{"formula": "decomposition of adsorbed Al(CH₃)Br to adsorbed AlBr and adsorbed CH₃ on the W(110) surface", "xc": "rev-vdW-DF2", "remark": "this method missed its lab check; a bond is so stretched that an adsorbate may be little more than its pieces; the barrier may be far too high, as the path may not begin at the reactant's lowest pose; no saddle, as the path falls straight to the products", "energy of the proposed path's top above the adsorbed reactant [eV]": 0.43}
{"formula": "reaction Ir(cyclo[CCH2CH2CHCHCH2CH2CH])(EtCp)* → Ir(EtCp)* + cyclo[CCH2CH2CHCHCH2CH2CH]* on Ir(111)", "xc": "r2SCAN+rVV10//rev-vdW-DF2", "remark": "the same calculation in rev-vdW-DF2 missed its lab check; no saddle was found on the path", "energy of the proposed path's top above the adsorbed reactant [eV]": 1.45}
{"formula": "SiClF₂(a) → SiClF(a) + F(a) on CoSi(100)-Co/Si", "xc": "rev-vdW-DF2", "remark": "this method missed its lab check; no saddle was found on the path; the top lies below the separated reactants or products", "energy of the proposed path's top above the adsorbed reactant [eV]": 0.51}
{"formula": "SiBr₂CH₃_ads → SiBrCH₃_ads + Br_ads on silicon-terminated NbSi₂(101̄2)", "xc": "rev-vdW-DF2", "remark": "this method missed its lab check; no saddle, as the path falls straight to the products", "energy of the proposed path's top above the adsorbed reactant [eV]": 0.08}
{"formula": "elementary step SiFI₂* → SiFI* + I* on the Ni-terminated (100) surface of δ-Ni₂Si (axes b < a < c)", "xc": "rev-vdW-DF2", "remark": "this method missed its lab check; no saddle, as the path falls straight to the products", "energy of the proposed path's top above the adsorbed reactant [eV]": 0.07}
{"formula": "Al(C₂H₅)₃Cl* dissociation into Al(C₂H₅)₂Cl* and C₂H₅* on the Al/Ir-terminated IrAl(110) surface", "xc": "optB88-vdW//rev-vdW-DF2", "remark": "the same calculation in rev-vdW-DF2 missed its lab check; a bond is so stretched that an adsorbate may be little more than its pieces; the barrier may be far too high, as the path may not begin at the reactant's lowest pose; the path may not begin at the reactant's pose; no saddle was found on the path", "energy of the proposed path's top above the adsorbed reactant [eV]": 0.33}
{"formula": "the reaction Ti(Cp)* → Ti* + (Cp)* on Si-terminated C49-TiSi2(021) (axes a < c < b)", "xc": "RPBE//rev-vdW-DF2", "remark": "no saddle, and the path may rise further; the top lies below the separated reactants or products", "energy of the proposed path's top above the adsorbed reactant [eV]": 2.15}
{"formula": "decomposition of adsorbed MoO(N(CH₃)₂) to adsorbed Mo(N(CH₃)₂) and adsorbed O on Mo(110)", "xc": "optB88-vdW//rev-vdW-DF2", "remark": "the same calculation in rev-vdW-DF2 missed its lab check; no saddle, as the path falls straight to the products", "energy of the proposed path's top above the adsorbed reactant [eV]": 0.38}
{"formula": "fragmentation of surface-bound Co(cyclo[CCHCHCHCH]) into Co and cyclo[CCHCHCHCH] adsorbates on silicon-terminated CoSi₂(111)", "xc": "optB88-vdW//rev-vdW-DF2", "remark": "the same calculation in rev-vdW-DF2 missed its lab check; no saddle was found on the path", "energy of the proposed path's top above the adsorbed reactant [eV]": 0.89}
{"formula": "surface reaction O₂(ad) → 2 O(ad) on Ru(0001) with coadsorbed C₂H₅ (5.9 nm⁻²)", "case": "1.02 nm² cell", "xc": "rev-vdW-DF2", "remark": "this method missed its lab check on clean surfaces' barriers; an adsorbed state may be short-lived; no saddle was found on the path", "energy of the proposed path's top above the adsorbed reactant [eV]": 0.01}
{"formula": "reaction Al(dmap)I2* → Al(dmap)I* + I* on Al/Ni-terminated NiAl(110)", "case": "dmap: 1-dimethylamino-2-propoxide", "xc": "optB88-vdW//rev-vdW-DF2", "remark": "the same calculation in rev-vdW-DF2 missed its lab check; a bond is so stretched that an adsorbate may be little more than its pieces; the barrier may be far too high, as the path may not begin at the reactant's lowest pose; the path may not begin at the reactant's pose; no saddle was found on the path", "energy of the proposed path's top above the adsorbed reactant [eV]": 0.56}
{"formula": "the reaction cyclo[C(CH2CH3)(SiCl)CHCHCHCH]* → (EtCp)* + SiCl* on Si-terminated NiSi2(111)", "xc": "rev-vdW-DF2", "remark": "this method missed its lab check; no saddle, as the path falls straight to the products", "energy of the proposed path's top above the adsorbed reactant [eV]": 0.38}
{"formula": "the reaction MoOI2* → MoOI* + I* on Si-terminated tetragonal MoSi2(112)", "xc": "r2SCAN+rVV10//rev-vdW-DF2", "remark": "the same calculation in rev-vdW-DF2 missed its lab check; the surface itself rearranges; no saddle, as the path falls straight to the products; the top lies below the separated reactants or products", "energy of the proposed path's top above the adsorbed reactant [eV]": -0.02}
{"formula": "elementary step C₂H₂_ad → 2 CH_ad on Rh(111) with a C precoverage of 4.0 × 10¹⁴ atoms/cm²", "case": "1.01 nm² cell", "xc": "r2SCAN+rVV10//rev-vdW-DF2", "remark": "the same calculation in rev-vdW-DF2 missed its lab check on clean surfaces' barriers; the barrier may be far too high, as the top wasn't joined to the reactant; no saddle, as the path falls straight to the products; the slab's lower magnetic state isn't used", "energy of the proposed path's top above the adsorbed reactant [eV]": 0.74, "energy of the proposed path's top above the separately adsorbed products [eV]": 0.98}
{"formula": "reaction AlHBr(a) → AlBr(a) + H(a) on Al-terminated γ-TiAl(110)", "xc": "rev-vdW-DF2", "remark": "this method missed its lab check; no saddle was found on the path", "energy of the proposed path's top above the adsorbed reactant [eV]": 0.06}
{"formula": "reaction Ta((CH3)3CN)* → Ta* + (CH3)3CN* on N-terminated ε-TaN(10-11)", "xc": "RPBE//rev-vdW-DF2", "remark": "no saddle, and the path may rise further", "energy of the proposed path's top above the adsorbed reactant [eV]": 1.04}
{"formula": "AlH(CH₃)₂Cl(a) → AlH(CH₃)₂(a) + Cl(a) on Al₃Sc(111)-Al/Sc", "xc": "RPBE//rev-vdW-DF2", "remark": "no saddle, as the path falls straight to the products", "energy of the proposed path's top above the adsorbed reactant [eV]": 0.27}
{"formula": "the reaction Mo(NH)F2* → Mo(HF)NF* on Mo/N-terminated β-Mo2N(001)", "xc": "optB88-vdW//rev-vdW-DF2", "remark": "the same calculation in rev-vdW-DF2 missed its lab check; no saddle, and the path may rise further; the top lies below the separated reactants or products", "energy of the proposed path's top above the adsorbed reactant [eV]": 1.59}
{"formula": "reaction Ti(N(CH3)2)2(NH)Cl* → Ti(N(CH3)2)2(HCl)N* on N/Ti-terminated TiN(100)", "xc": "r2SCAN+rVV10//rev-vdW-DF2", "remark": "the same calculation in rev-vdW-DF2 missed its lab check; probably too high; no saddle, and the path may rise further; the top lies below the separated reactants or products", "energy of the proposed path's top above the adsorbed reactant [eV]": 2.72}
{"formula": "the reaction Pt(cyclo[CH2CH2CHCHCH2CHCHCH])* → Pt* + cyclo[CH2CH2CHCHCH2CHCHCH]* on Si-terminated PtSi(011) (axes b < a < c)", "xc": "optB88-vdW//rev-vdW-DF2", "remark": "the same calculation in rev-vdW-DF2 missed its lab check; a much lower path may exist; no saddle, and the path may rise further", "energy of the proposed path's top above the adsorbed reactant [eV]": 1.27}
{"formula": "reaction Al(CH3CH(CH2)CH3)(Cp)* → Al(CH3CH(CH2)CH3)* + (Cp)* on Al-terminated θ-CuAl2(001)", "xc": "RPBE//rev-vdW-DF2", "remark": "a bond is so stretched that an adsorbate may be little more than its pieces; the path may not begin at the reactant's pose; no saddle was found on the path", "energy of the proposed path's top above the adsorbed reactant [eV]": 0.00}
{"formula": "RuH(PF₃)₄* ⟶ RuH(PF₃)₃* + PF₃* dissociation on the mixed Ru/Si-terminated (110) facet of RuSi (CsCl type)", "xc": "rev-vdW-DF2", "remark": "this method missed its lab check; no saddle was found on the path", "energy of the proposed path's top above the adsorbed reactant [eV]": 0.21}
{"formula": "the reaction SiBr2N(CH3)2* → SiBrN(CH3)2* + Br* on Si-terminated ZrSi2(021) (axes c < a < b)", "xc": "r2SCAN+rVV10//rev-vdW-DF2", "remark": "the same calculation in rev-vdW-DF2 missed its lab check; no saddle, as the path falls straight to the products", "energy of the proposed path's top above the adsorbed reactant [eV]": 0.19}
{"formula": "the reaction Al(CH3)3Cl* → Al(CH3)2Cl* + CH3* on Al/Co-terminated CoAl(110)", "xc": "RPBE//rev-vdW-DF2", "remark": "no saddle, as the path falls straight to the products; further bonds break past the saddle", "energy of the proposed path's top above the adsorbed reactant [eV]": 0.66}